DFT results

HSE06 run on tetragonal KSrAs [#129], lattice fixed to that of KSrSb finished: average electron effective mass = 0.21 m₀
LDA run on AgCd2AlTe4 [I-42m] finished: average electron effective mass = 0.07 m₀
r2SCAN-L run on monoclinic B₂SbAs [#8] finished: average electron effective mass = 0.30 m₀
HSE06 run on cubic CaTiF₆ [#225] (remark: doubtful) finished: average electron effective mass = 4.71 m₀
mBJ run on trigonal CaTiN₂O₈ [#147] (remark: doubtful) finished: average electron effective mass = 6.75 m₀
PBEsol run on orthorhombic TiSn₃O₈ [#71], (001) biaxial strain, ε = +2% finished: average electron effective mass = 0.33 m₀
LDA run on tetragonal Li₄HfS₄ [#121] finished: average electron effective mass = 0.65 m₀
r2SCAN+D3(BJ) run on PSF3 [Pmn21], at 8 GPa finished: average electron effective mass = 0.72 m₀
rev-vdW-DF2 run on trigonal Hf₂ZrS₅Se [#156] finished: average electron effective mass = 0.63 m₀
rev-vdW-DF2 run on orthorhombic AgS₂TaO₇ [#63], (100) biaxial strain, ε = -0.8% (remark: doubtful) finished: average electron effective mass = 2.10 m₀
LDA run on monoclinic Ba₂Bi₂O₅ [#14], +1.5% [010] uniaxial strain finished: average electron effective mass = 0.55 m₀
PBEsol run on tetragonal Ag₂AlGaS₄ [#82] finished: average electron effective mass = 0.18 m₀
MS-B86bl run on trigonal Sc₂CuAlO₅ [#156] (remark: doubtful: the gap is so narrow that the bands may be inverted) finished: average electron effective mass = 0.60 m₀
SCAN run on monoclinic Li₄LuSc₃Te₈ [#12] finished: average electron effective mass = 0.40 m₀
r2SCAN run on trigonal NaAlW₂O₈ [#164] (remark: doubtful) finished: average electron effective mass = 2.57 m₀
r2SCAN run on tetragonal Ti₂Pt₂InSb [#122], +2.4% (001) biaxial strain, out-of-plane dimension fixed (remark: doubtful) finished: average electron effective mass = 0.81 m₀
TASK run on tetragonal CaAl₂S₄ [#97], +1.6% [100] uniaxial strain finished: average electron effective mass = 0.56 m₀
HSE06 run on tetragonal CsKSe [#129] finished: average electron effective mass = 0.29 m₀
HSE06 run on tetragonal Li₂MgSnS₄ [#82] finished: average electron effective mass = 0.41 m₀
AM05 run on monoclinic ordered Ga₀.₅Al₀.₅N [#8], (100) biaxial strain, ε = -0.75% finished: average electron effective mass = 0.25 m₀
WC run on delafossite AgAlO₂ [#166], -1.5% [112̄0] uniaxial strain finished: average electron effective mass = 0.48 m₀
mBEEF run on monoclinic C₁₆H₆Cl₂N₄ [#14], under 1 GPa (remark: doubtful: the cell may not be fully relaxed) finished: average electron effective mass = 2.24 m₀
LMBJ run on monoclinic K₃AlP₂ [#15] finished: average electron effective mass = 0.51 m₀
r2SCAN run on Mg4ZrTiO8 [P-1] (remark: doubtful) finished: average electron effective mass = 3.51 m₀
r2SCAN run on Hg2SiSe4 [I-42m] finished: average electron effective mass = 0.14 m₀
r2SCAN+rVV10 run on InGaAl3Sb5 [Cm], +1.6% biaxial strain in the (001) plane (remark: doubtful) finished: average electron effective mass = 0.07 m₀
LDA run on tetragonal NaNbO₃ [#99], +3.6% shear, axes [001] and [110] finished: average electron effective mass = 0.44 m₀
TASK run on tetragonal Cu₂InGaS₄ [#121], under 6 GPa finished: average electron effective mass = 0.22 m₀
EV93 run on monoclinic CaK₂I₄ [#12], lattice fixed to that of CaTl₂I₄ (remark: doubtful) finished: average electron effective mass = 0.84 m₀
PBEsol run on rhombohedral Mg₂ZrSnO₆ [#146] finished: average electron effective mass = 0.46 m₀
HSE06+D3 run on C4OS5 [Pc] finished: average electron effective mass = 1.47 m₀
HISS run on hexagonal MoTe₂, (112̄0) biaxial strain, ε = +0.75% (remark: doubtful) finished: average electron effective mass = 0.48 m₀